Computed values

Si(001)-(2×1):H surface, apart from the reacting sites, reaction GeH3* + H* → GeH2* + H2(g) (elimination from an adsorbed fragment; the group's H leaves with the other site's H) at neighbouring atoms of two dimers in one row (Ge-GeH3 and Ge-H), cell cross-section 2.36 nm² parallel to the surface | r2SCAN+rVV10 | R(H-H) in the transition-state geometry, new bond 0.77 Å | TS bond length of the shorter of the two Ge–H bonds that are cleaved 2.50 Å | R(Ge-H) in the transition-state geometry, longer of the two bonds broken 2.53 Å | lower-bound estimate of the transition structure's imaginary frequency 211 cm⁻¹
paratellurite (TeO₂), Sn-on-Te substitution (Sn_Te), each chemical potential set to the energy per atom of the pure element | HSE06 hybrid DFT (remark: not checked against measurements) | formation energy with the Fermi level at midgap -0.41 eV | energetically most favorable charge state, Fermi level halfway between VBM and CBM 0.00 e | defect formation energy of the 0 charge state for EF at the valence band edge -0.41 eV | defect formation energy of the -2 charge state for EF at the valence band edge 4.29 eV
krypton–molybdenum neutral-atom pair in isolation, lowest state identified, atoms colliding head-on, vs. initial relative kinetic energy | scalar-relativistic ωB97M-V (remark: not checked against measurements) | classical turning point at 1 eV 2.443 Å | classical turning point at 3 eV 2.094 Å | classical turning point at 10 eV 1.756 Å | classical turning point at 30 eV 1.470 Å | classical turning point at 100 eV 1.163 Å | classical turning point at 300 eV 0.900 Å
a Ga vacancy near the interface of Al2O3 on GaN(0001), 6.1 Å into the GaN from interface 1, the Ga face, (0001), of GaN against Al2O3, at a site bonded to 4 N | HSE06 hybrid DFT (remark: one site in one model; this method missed its lab check) | (-1/-2) charge transition level above the VBM of amorphous Al₂O₃ 2.19 eV | (-1/-2) charge transition level below the CBM of amorphous Al₂O₃ 3.25 eV
individual copper adatom on a two-monolayer pseudomorphic titanium film on Ta(110) | r2SCAN+rVV10 (remark: not checked against measurements; the added element's arrangement is assumed) | lowest hopping diffusion barrier 0.134 eV
a-Al₂O₃ (7.2 OH/nm²), reaction APTES → C9H22NO3Si* + H* (by N-H scission; APTES = (3-aminopropyl)triethoxysilane), cell footprint 1.11 nm² | HSE06-D3(BJ)//r2SCAN+rVV10 (remark: not checked against measurements; one patch of a glass that a learned potential made; the slab has a lower form) | final-state energy with products adsorbed, relative to reactants at infinite separation -1.02 eV
polar orthorhombic (Pca21) HfO₂ with Al on 6.25% of the cation sites and compensating vacancies on 1.56% of the O sites, (111) film with εxx = εyy = -2% in the film plane, one Hf₃₀Al₂O₆₃ SQS supercell, homogeneous reversal, former spacer layers carrying the polarization afterwards and former polar layers acting as spacers | r2SCAN+rVV10 (remark: the polar phase is strongly distorted; the band's highest image may be no saddle) | saddle-point volume per cation site 33.29 Å^3 | calculated bandgap energy (at the transition state) 4.48 eV
amorphous Ta2O5 with 4.7 OH per nm², reaction O-H* + Ru(EtCp)2 → O-Ru(EtCp)* + EtCpH (Ru(EtCp)2 = bis(ethylcyclopentadienyl)ruthenium) at a full inhibitor layer of trimethoxy(propyl)silane (bound by Si(nPr)(OMe)3 + H* → SiC5H13O2* + CH4O; 1.6 per nm²), less one molecule per cell,, 1.27 nm² cell, gas at 10 Pa | transition-state theory on ωB97M-V//r2SCAN+rVV10 (remark: not checked against measurements; from a constrained structure, not a true saddle; one patch of a glass that a learned potential made; the slab has a lower form; with estimated vibrations) | kB T² d ln k/dT for the reaction from the adsorbed state at 250 °C 1.11 eV | log10 of the first-order rate constant for reaction of the adsorbed species, in s⁻¹, at 250 °C 1.3 | log10 kr (reverse reaction, kr in s⁻¹) at 250 °C 10.3 | log10 of the forward turnover frequency in s⁻¹ at 250 °C, neglecting the reverse reaction -2.3
hexagonal LaRh₆Ge₄ [P-6m2, #187], cell and coordinates from the r²SCAN meta-GGA | r2SCAN + Boltzmann transport with a constant relaxation time (remark: this method missed its lab check on Hall coefficients for a constant mean free path) | ordinary Hall coefficient for B ∥ a and ωcτ ≪ 1 at 295 K (RH < 0 for electrons) 3.86 ×10⁻¹⁰ m³/C | normal Hall coefficient at 295 K in a weak magnetic field parallel to c (negative for n-type conduction) -12.6 ×10⁻¹⁰ m³/C | orientationally averaged weak-field ordinary Hall coefficient at 295 K -1.64 ×10⁻¹⁰ m³/C
amorphous Si3N4 with 4.3 NH2 and 4.3 NH per nm², FC6H4NH2 adsorbed, 1.16 nm² cell | transition-state theory on r2SCAN+rVV10 (remark: not checked against measurements; one patch of a glass that a learned potential made; the reference surface relaxed to a lower form; the slab has a lower form) | Arrhenius activation energy of molecular desorption at 250 °C 0.79 eV | log10 of the attempt frequency for molecular desorption in s⁻¹ at 250 °C 17.6 | log10 k_des (k_des in s⁻¹) for desorption of the intact molecule at 150 °C 8.2 | log10 k_des (k_des in s⁻¹) for desorption of the intact molecule at 250 °C 10.0 | log10 k_des (k_des in s⁻¹) for desorption of the intact molecule at 350 °C 11.2 | log10 k_des (k_des in s⁻¹) for desorption of the intact molecule at 450 °C 12.0
Ru_i in amorphous HfO₂, most stable site in each amorphous cell, cell-averaged | DD-PBE0 on r2SCAN geometries (remark: not checked against measurements; a learned potential made the glass) | (3+/4+) defect level above the top of the valence band 2.01 eV | (2+/3+) defect level above the top of the valence band 2.52 eV | (1+/2+) defect level above the top of the valence band 3.47 eV | (0/1+) defect level above the top of the valence band 3.51 eV | (1−/0) defect level above the top of the valence band 4.80 eV
monoclinic HfZrO₄ [Pc, #7], O vacancy defect (Vac_O), on the O sublattice with 2 Hf and 1 Zr neighbours, average bond length 2.11 Å, total magnetization 0 μB for q = +2 and 1 μB for q = +1 | HSE06 hybrid DFT (remark: the host also self-traps holes; such values missed their lab check) | full width at half maximum of the emission band at 0 K for hole capture at charge +1 0.50 eV
PH₃/Pd(111), clean surface, 0.95 intact molecules per nm² | rev-vdW-DF2 | shortest bond from adsorbate P to surface Pd 2.44 Å
yttrium aluminum garnet (Y₃Al₅O₁₂), P interstitial (Pᵢ) | HSE06 hybrid DFT | distance between P and its nearest neighbor O in the +5 charge state 1.53 Å | distance between P and its nearest neighbor O in the +3 charge state 1.58 Å | distance between P and its nearest neighbor O in the +1 charge state 1.62 Å | distance between P and its nearest neighbor O in the -1 charge state 1.82 Å
gaseous SbBr3⁻, doublet, anion of: antimony tribromide | ωB97X-D3(BJ) | ω_1 (harmonic, 6 modes in ascending order) 27 cm⁻¹ | ω_2 (harmonic, 6 modes in ascending order) 56 cm⁻¹ | ω_3 (harmonic, 6 modes in ascending order) 83 cm⁻¹ | ω_4 (harmonic, 6 modes in ascending order) 154 cm⁻¹ | ω_5 (harmonic, 6 modes in ascending order) 165 cm⁻¹ | ω_6 (harmonic, 6 modes in ascending order) 253 cm⁻¹
(110)-oriented rock-salt MgO/CaO superlattice, 3 and 1 cation planes in turn, stress-free, space group Pmmm, pseudocubic axes a ≤ b | DFT-LDA (remark: the same calculation in r2SCAN+rVV10 missed its lab check) | frequency of the a-polarised soft phonon 171 cm⁻¹ | soft-mode wavenumber along b 171 cm⁻¹ | soft-mode frequency (E ∥ c) 247 cm⁻¹ | proportion of the ionic dielectric response along a arising from the soft phonon 0.33 | soft-mode fraction of the ionic dielectric constant along b 0.33 | relative weight of the soft mode in the phonon part of the permittivity (E ∥ c) 0.49
reaction AlH2(Me-amd)* → AlH(Me-amd)* + H* on Ru(0001), Me-amd: N,N'-dimethylacetamidinate | optB88-vdW//rev-vdW-DF2 (remark: the same calculation in rev-vdW-DF2 missed its lab check) | forward activation barrier from the adsorbed reactant 0.05 eV | energy of the activated complex relative to the reactant in the gas phase -3.46 eV
Si₂₇C₁₈O₄₅H₅₄ supercell representing low-k OSG (SiCOH) with 2 terminal methyls per 3 Si, reaction Si-CH3 + CH3OH → Si-OCH3 + CH4 of one molecule with one Si-CH3 bond, at one 1.83 Å Si–C linkage selected for a low-energy saddle point, target Si bonded to 3 O and 1 C, leaving C to 3 H and 1 Si, with Si–C–X angles of 111°, 111° and 111° | r2SCAN+rVV10 (remark: the glass is a bond-switching model) | zero-point energy correction to the pre-reaction complex energy (relative to the free gas and the empty glass) 0.06 eV | change in zero-point energy from the isolated gas molecule and empty glass to the transition state -0.05 eV | change in zero-point energy on reaction, from the free gas and the empty glass to the reacted glass and the free by-product 0.00 eV
a free-standing (111) film of 5 cation layers cut from polar orthorhombic (Pca21) ZrO2, polar axis c, at +3% biaxial strain, bare | r2SCAN+rVV10 (remark: not checked against measurements; the k-mesh can miss a band edge) | bulk-based EA of the positively polarized surface 2.48 eV | bulk-based EA of the negatively polarized surface 2.86 eV
H₃O⁺-mediated Ge–Si bond hydrolysis in Ge(SiH₃)(OH)₂–SiH₃ (SiGe cluster model) in aqueous solution, 3 further explicit waters, etchant at 1 mol/L, an alternative to the lowest path found, dissociative path | ωB97M-V/C-PCM//B3LYP-D4 (remark: this method missed its lab check; rough, as a constrained structure stands in for a saddle; probably too high, as the hydronium must stay beside the bond; ωB97M-V's barriers for Ge and SiGe are far above those from measured etch rates) | free energy of activation ΔG_act (25 °C, max. rise from reactants or any prior minimum) 203.7 kJ/mol
surface-bound N atom on a slab of Al₃Sc(111) with Al and Sc in the top layer, 4 N* per cell, areal density 4.6 nm⁻², weakest-binding N at its minimum-energy site, other N* staying adsorbed | rev-vdW-DF2 | frequency ν of the softest of the three localized N modes with the host held fixed 238 cm⁻¹ | ν_mid(N) (middle of 3 modes, fixed host) 526 cm⁻¹ | vibrational wavenumber of N in the frozen host (highest of its three modes) 690 cm⁻¹
tetragonal (P42/nmc) ZrO2 with Mg on 3.12% of the cation sites and compensating vacancies on 1.56% of the O sites, clamped to the polar phase's (001) plane at 0% biaxial strain, in its own lowest orientation, one quasi-random Zr31MgO63 cell | r2SCAN+rVV10 (remark: not checked against measurements) | pseudocubic lattice parameter, shortest axis 5.059 Å | intermediate pseudocubic lattice constant 5.076 Å | long-axis lattice parameter of the pseudocubic cell 5.261 Å
short-circuited capacitor of tetragonal P4mm BaTiO₃(001) with TiN(001) electrodes, 16 cation planes thick, ending in TiO2 below and BaO above, rock-salt TiN strained to fit the film, abrupt single-domain model, polarized toward the top interface, planes counted from the interface that the polarization points away from | r2SCAN+rVV10 (remark: not checked against measurements; the electrode is strained by up to 6.1%) | average cation Bader charge in cation layer 13 2.29 e | average cation Bader charge in cation layer 14 1.56 e | average cation Bader charge in cation layer 15 2.26 e | average cation Bader charge in cation layer 16 1.53 e
a-In-Ga-O (cation ratio In:Ga = 1:1), Ga atom (with a share of the trapped electrons; neighbours O at 1.86, 1.90 and 1.99 Å; nearest metal In at 2.55 Å; 1.61 Å from the defect) at an O vacancy (charge 0; the missing O was bonded to 1 In and 2 Ga; nearest metals Ga at 1.6 Å, In at 2.2 Å, Ga at 3.1 Å, Ga at 3.7 Å and In at 3.8 Å) | HSE06 ΔSCF on r2SCAN geometries (remark: not checked against measurements; a learned potential made the glass) | XPS chemical shift ΔEb of the Ga 2p level relative to its mean in the defect-free film -0.39 eV